Computed values

r2SCAN ΔSCF on HSE06 geometries predicts that an O atom (bonded to 1 S at 1.51 Å and 2 Hf at 2.27 to 2.35 Å; bonded to the added S; 1.5 Å into the amorphous HfO2 from the interface) at an O vacancy with added S (charge +6; 2.2 Å into the amorphous HfO2 from the interface) in a stack of amorphous In2O3 with an amorphous HfO2 overlayer (remark: atoms' shifts narrowly missed their lab check; one small model of the interface; includes a wider rearrangement of the stack; includes this model's interface dipole) has a core-level shift (CLS) of O 1s from its mean binding energy inside the pristine (defect-free) amorphous In2O3 of 3.43 eV.
RPBE gives Zn substituting for Ni at the Σ3 (111)[1-10] symmetric tilt grain boundary in CsCl-type NiAl (one solute atom per 0.57 nm²) (remark: not checked against measurements) a segregation energy at the most stable site, relative to a substitutional site in bulk NiAl (negative = favorable segregation) of -0.48 eV.
B3LYP-D4/C-PCM gives the wet-etch scission of the Si-O linkage of the low-k or silane-monolayer model cluster Si(C(CH3)3)(OH)2-OSiH3 by HF in the presence of H3O⁺ (3 further explicit waters, etchant at 1 mol/L, its parts already together, associative path) (remark: this method missed its lab check) a free energy difference at 25 °C between the two points that fix the ωB97M-V barrier (upper minus lower) of 81.5 kJ/mol.
RPBE gives a Cl adatom on Al(100) (remark: the same calculation in r2SCAN+rVV10 missed its lab check on barriers) a lowest hopping diffusion barrier of 0.031 eV.
DD-PBE0 on HSE06 geometries predicts that the vacancy–S complex (Va_{O}–S_{O}) in baddeleyite-type HfO2 (charge -1, spin 1/2, on the O site with 3 Hf at a mean 2.08 Å and the O site with 3 Hf at a mean 2.08 Å, about C1 symmetry, nucleus: Hf with 5 O at 2.12 to 2.37 Å and 1 S at 2.37 Å, with the most spin) (remark: this charge is never the stable one) has a Voronoi spin population of the atom of 0.403 electrons.
dielectric-dependent r2SCAN hybrid on r2SCAN geometries predicts that substitutional Zn on the Ga site at the Ga core of a Lomer dislocation in GaP [F-43m] (Burgers vector 1/2⟨110⟩, line along ⟨110⟩, glide plane (001), core structure: 5/7 ring, one defect per 15.4 Å of line) (remark: the same calculation in r2SCAN missed its lab check in Si; may be much too strong, as the cell's other dislocations add to the shear; includes the potential of a charged line, which depends on the cell; the crystal between the cell's cores is strongly sheared) has a segregation energy to the dislocation for charge state -1, sign chosen so that positive means attraction of 0.06 eV.
HSE06 on r2SCAN geometries predicts that an O atom (bonded to 2 In and 1 Zn; 3.81 Å from the defect) at interstitial H (charge -1; as a hydroxyl; nearest metals Ga at 2.5 Å, Zn at 2.5 Å, Zn at 2.6 Å, Ga at 2.7 Å and In at 2.9 Å) in amorphous mixed oxide of indium, gallium and zinc in the atomic proportions 1:3:2 (remark: such values missed their lab check; a learned potential made the glass; metals trap two of the electrons, and in HSE06 such forms are almost never as stable as charge +1; includes a lasting rearrangement of the glass) has a ¹⁷O QCC (C_Q) of -4.22 MHz.
DFT (PBEsol) gives Al/Ta co-substituted Pca2₁ HfO2 (Al on 6.25% of cation sites, Ta on 6.25% of cation sites) ((001) film at -2% biaxial strain, one quasi-random Hf28Al2Ta2O64 cell, uniform polarization reversal with oxygen crossing the cation planes, through Pbcm) (remark: the same calculation in r2SCAN+rVV10 missed its lab check; real films switch at far lower fields) a forward intrinsic coercive field (maximum-slope estimate from the switching path) of 16.9 MV/cm and an intrinsic coercive field from max. dE/dP along the path, backward switching of 14.4 MV/cm.
PBE0-D3(BJ)//ωB97X-D3(BJ) predicts that the gas-phase dissociative electron attachment e⁻ + YH(OiPr)2 → Y(OiPr)2 + H⁻ (remark: not checked against measurements) has a thermochemical threshold at 0 K of 2.15 eV.
r2SCAN-D4/SMD//B3LYP-D4 gives the aqueous cleavage of the Ti-N bond of Ti(NH2)3-NHTi(NH2)3 (a cluster model of a nitrogen-rich nitride of Ti) by HO2⁻ (keeping its O-O bond) (3 further explicit waters, etchant at 1 mol/L, a path on which the metal first binds the new group) (remark: this method missed its lab check; includes the metal's uptake of water; the metal may hold too few waters; forms with a further bridge, which can be much lower, were left out) a Gibbs energy of I4 with respect to the separated reactants at 25 °C, intact-bond species with a new non-water group on the metal of -422.8 kJ/mol, a ΔG‡ of TS4 (Ti–N bond scission) measured from the separated reactants at 25 °C of -384.4 kJ/mol and a relative Gibbs energy of the post-reaction complex (25 °C, separated reactants as zero) of -409.8 kJ/mol.
optB88-vdW//rev-vdW-DF2 gives Si2H6* on Cl-precovered Rh(211), 5.6 Cl nm⁻² (1.07 nm² cell) (remark: the same calculation in rev-vdW-DF2 missed its lab check on clean surfaces; an adsorbed state may be short-lived; only a state on top of the layer, and a chemisorbed one may have been missed; it may split as it lands) an adsorption energy E_ads (negative = bound) of -0.43 eV.
PBEsol on r2SCAN geometries predicts that amorphous Ta40W35Si25 with one W atom replaced by In (mean over sites) (remark: not checked against measurements; a learned potential made the glass; only 2 sites gave a value) has a substitution energy relative to bulk In and bulk W of 1.26 eV.